Simulation summary

PBEsol gives a neutral Pb monovacancy in C4 Pb1 Si3 (space group No. 25) (32 atoms/cell) (remark: doubtful: the moment doesn't fit the electron count, so bands are partly filled on this k-mesh) a cell spin magnetic moment of 1.11 Bohr magnetons and a largest atomic spin magnetic moment of 0.183 Bohr magnetons. r2SCAN+D3(BJ)-ATM predicts that Nb replacing Zr in Ba1 O6 Sr1 Zr2 (space group No. 121) (1-in-8 replacement) (remark: doubtful: the moment doesn't fit the electron count, so bands are partly filled on this k-mesh) has a cell spin magnetic moment of 0.630 Bohr magnetons and a largest atomic spin magnetic moment of 0.215 Bohr magnetons. PBE0 gives Cu replacing Zn in zinc blende ZnS (space group No. 216) (x_Cu = 25%) (remark: doubtful) a cell spin magnetic moment of 0.111 Bohr magnetons and a largest atomic spin magnetic moment of 0.035 Bohr magnetons. r2SCAN predicts that Ga replacing Si (site 1 of 2) in Ge1 O8 Si3 (space group No. 5) (1-in-12 replacement) has a cell spin magnetic moment of 1 Bohr magnetons and a largest atomic spin magnetic moment of 0.164 Bohr magnetons. PBE+D3(BJ) gives a neutral Rb monovacancy in NaCl-type rubidium hydride (32 atoms/cell) a cell spin magnetic moment of 0.972 Bohr magnetons and a largest atomic spin magnetic moment of 0.101 Bohr magnetons. LDA predicts that Mg replacing In in delafossite silver indium oxide (x_Mg = 14.3%) (remark: doubtful) has a cell spin magnetic moment of 0.000 Bohr magnetons and a largest atomic spin magnetic moment of 0.000 Bohr magnetons. LDA predicts that a neutral Al monovacancy in Al1 Ga3 N4 (space group No. 35) (32-atom simulation cell, +1% equibiaxial strain parallel to (110)) has a cell spin magnetic moment of 3 Bohr magnetons and a largest atomic spin magnetic moment of 0.436 Bohr magnetons. r2SCAN+rVV10 predicts that a neutral Mg monovacancy (next to 1 S and 3 Se) in Mg2 S1 Se1 (space group No. 160) (32 atoms/cell) has a cell spin magnetic moment of 2 Bohr magnetons and a largest atomic spin magnetic moment of 0.382 Bohr magnetons. r2SCAN gives Sn replacing As (site 4 of 4) in Al3 As4 In1 (space group No. 160) (x_Sn = 6.25%) (remark: doubtful: the moment doesn't fit the electron count, so bands are partly filled on this k-mesh) a cell spin magnetic moment of 0.556 Bohr magnetons and a largest atomic spin magnetic moment of 0.183 Bohr magnetons. PBE predicts that a neutral Hf vacancy in HfZrS4 (space group P-3m1) (36-atom cell) (remark: doubtful: the moment doesn't fit the electron count, so bands are partly filled on this k-mesh) has a cell spin magnetic moment of 2.261 Bohr magnetons and a largest atomic spin magnetic moment of 0.397 Bohr magnetons. PBE gives a neutral Li interstitial in Cd4 Hg2 S3 Se3 (space group No. 156) (36 atoms/cell) (remark: doubtful) a cell spin magnetic moment of 0.384 Bohr magnetons and a largest atomic spin magnetic moment of 0.019 Bohr magnetons. r2SCAN gives a neutral Zr monovacancy in Hf1 O8 Si2 Zr1 (space group No. 119) (48 atoms/cell) a cell spin magnetic moment of 4 Bohr magnetons and a largest atomic spin magnetic moment of 0.275 Bohr magnetons. r2SCAN gives B replacing C in beta-carborundum (1-in-16 replacement) (remark: doubtful) a cell spin magnetic moment of 0.077 Bohr magnetons and a largest atomic spin magnetic moment of 0.013 Bohr magnetons. r2SCAN predicts that Al replacing Zn in Mg1 Se2 Zn1 (space group No. 156) (1-in-9 replacement) (remark: doubtful) has a cell spin magnetic moment of 0.250 Bohr magnetons and a largest atomic spin magnetic moment of 0.031 Bohr magnetons. HSE06 gives a neutral Sb monovacancy (next to 1 Al and 3 In) in Al1 Ga1 In1 Sb3 (space group No. 156) (24 atoms/cell) (remark: doubtful) a cell spin magnetic moment of 0.499 Bohr magnetons and a largest atomic spin magnetic moment of 0.043 Bohr magnetons. LDA gives a neutral Sc monovacancy in Cd1 O4 Sc2 (space group No. 227) (28 atoms/cell) (remark: doubtful) a cell spin magnetic moment of 0.000 Bohr magnetons and a largest atomic spin magnetic moment of 0.000 Bohr magnetons. PBE predicts that a neutral native Ni interstitial in Ni1 Si1 V1 (space group No. 216) (24 atoms/cell) has a cell spin magnetic moment of 6.866 Bohr magnetons and a largest atomic spin magnetic moment of 0.894 Bohr magnetons. LDA gives Cu substituting for Mg in MgO (space group P42/mnm) (1 in 16) a cell spin magnetic moment of 1 Bohr magnetons and a largest atomic spin magnetic moment of 0.595 Bohr magnetons. r2SCAN gives Se replacing Cl in orthorhombic calcium dichloride (space group No. 58) (1-in-16 replacement) a cell spin magnetic moment of 1 Bohr magnetons and a largest atomic spin magnetic moment of 0.527 Bohr magnetons. PBE gives C substituting for N (next to 1 Ge and 2 Si) in Ge3Si3N8 (space group P-6) (1 in 24) a cell spin magnetic moment of 1 Bohr magnetons and a largest atomic spin magnetic moment of 0.394 Bohr magnetons. LDA predicts that a neutral Ga antisite on the S site in Ga4 S1 Se3 (space group No. 156) (32-atom simulation cell, -2.4% equibiaxial strain parallel to (0001)) (remark: doubtful: the moment doesn't fit the electron count, so bands are partly filled on this k-mesh) has a cell spin magnetic moment of 0.657 Bohr magnetons and a largest atomic spin magnetic moment of 0.093 Bohr magnetons. PBEsol predicts that As replacing Te in Mg2 Se1 Te1 (space group No. 31) (1-in-8 replacement) (remark: doubtful: the moment doesn't fit the electron count, so bands are partly filled on this k-mesh) has a cell spin magnetic moment of 0.778 Bohr magnetons and a largest atomic spin magnetic moment of 0.193 Bohr magnetons. PBEsol predicts that a neutral Al monovacancy in Al1 B1 P2 (space group No. 160) (28 atoms/cell) (remark: doubtful: the moment doesn't fit the electron count, so bands are partly filled on this k-mesh) has a cell spin magnetic moment of 0.515 Bohr magnetons and a largest atomic spin magnetic moment of 0.048 Bohr magnetons. r2SCAN predicts that a neutral H monovacancy in H2 K1 O3 P1 S1 (space group No. 8) (32 atoms/cell) has a cell spin magnetic moment of 1 Bohr magnetons and a largest atomic spin magnetic moment of 0.388 Bohr magnetons.